crystal; space group; system; functional; remark; result
hexagonal La2O3; P-3m1; Al–vacancy defect pair (Al_La–V_O), charge -1, spin 1/2, on the O site with 4 La at a mean 2.39 Å, about Cs symmetry, nucleus: La with 7 O at 2.36 to 2.83 Å, 3.79 Å from the atom with the most spin, mean of 2 alike; DD-PBE0 on HSE06 geometries; "hardly checked against measurements for such a metal; the orbital term is left out, and may be large; the isotropic part lacks core polarization"; "¹³⁹La isotropic hyperfine coupling constant -6.82 MHz; ¹³⁹La dipolar hyperfine term A_dip (A∥ = A_iso + 2A_dip) 1.51 MHz"
diamond(111), with one H on each top C atom, after replacing 9.1 H per nm² by F; -; removal of one surface atom as CF4(g), A = 0.88 nm² per surface cell; RPBE//r2SCAN+rVV10; "not checked against measurements; an upper bound"; energy required for removal at the least strongly held site found, any ligands being taken from the surface 6.95 eV
beta-Si3N4; -; Hf–O defect pair (Hf_Si–O_i), charge -1, spin 1/2, about C1 symmetry, nucleus: O with 1 Si at 1.79 Å, 1 Hf at 2.04 Å and 1 N at 2.06 Å, part of the defect and with the most spin; PBEsol on HSE06 geometries; this charge is never the stable one; "¹⁷O isotropic hyperfine coupling constant -25.0 MHz; axial component of the ¹⁷O hyperfine tensor, (A∥ − A_iso)/2 -71.7 MHz; ¹⁷O quadrupolar coupling constant C_Q -5.06 MHz; spin-up minus spin-down electron count in the atom's Voronoi cell 0.451 electrons"
amorphous In-Zn mixed oxide with a molar In-to-Zn ratio of 1:1; -; "O atom (bonded to 1 In and 2 Zn; 3.30 Å from the defect) at an O vacancy (charge +2; the missing O was bonded to 1 In and 3 Zn; nearest metals In at 1.9 Å, Zn at 2.2 Å, Zn at 2.6 Å, Zn at 3.0 Å and Zn at 3.3 Å)"; r²SCAN; "not checked against measurements; a learned potential made the glass; includes a lasting rearrangement of the glass; without the cell's charged background, about 0.2 eV higher per unit of positive charge; with the core hole its sign may differ"; "initial-state O 1s binding energy relative to the average for oxygen in the defect-free film 0.06 eV; initial-state O 1s core-level binding energy shift relative to the same atom in the defect-free structure 0.42 eV"
reaction Ru(EtCp)(dmpd)* + O* → Ru(dmpd)* + cyclo[C(CH2CH3)(O)CHCHCHCH]* on Ru(10-15) precovered with 5.9 O per nm²; -; 1.69 nm² cell, dmpd: 2,4-dimethylpentadienyl; rev-vdW-DF2; "the barrier may be far too high, as the path may not begin at the reactant's lowest pose; the layer rearranges into a higher form than its reference, and a lower one may exist; the search may have missed a lower arrangement of the layer; the barrier may be too low, as DFT didn't follow the whole path; DFT didn't follow the whole path; the saddle is mainly another motion than the bond's breaking"; "stretched Ru-C bond length in the TS geometry (bond breaking) 2.30 angstrom; forming C-O bond distance at the TS 1.44 angstrom; modulus of the imaginary harmonic frequency of the transition structure on a rigid slab 56 cm-1; net Bader charge on the adsorbate in the activated complex -0.41 e; ZPE difference between transition state and initial state 0.00 eV"
ZrO2:(Mg,Ta) in the polar Pca2₁ phase, on 3.12% and 6.25% of cation sites respectively; -; zero stress, single Zr29Ta2MgO64 SQS, homogeneous polarization switching via Pbcm, O ions crossing the cation planes; HSE06 on r2SCAN+rVV10 geometries; -; theoretical band gap E_g (at the transition state) 5.19 eV
Ru at a symmetric tilt GB (Σ11, GB plane (113), rotation axis [1-10]) in Mo (bcc); -; 1.01 solutes per nm² of boundary; RPBE; the same calculation in r2SCAN missed its lab check; most negative segregation energy among the sites, from the most stable site in bulk Mo (negative = attractive) -1.00 eV
bare SnO2 rutile (110) surface; -; "C atom (in C5HF6O2; bonded to O and 2 C; one of 2 alike) of reacted hexafluoroacetylacetone (enol) (split into C5HF6O2 (on Sn) and H (on O)), coverage = 0.78/nm2"; r2SCAN ΔSCF on r2SCAN+rVV10 geometries; "not checked against measurements; other products may be lower"; initial-state part of the C 1s shift (relative to C bonded to O and 2 C in gaseous Hhfac, a mean over 2 such atoms) 0.66 eV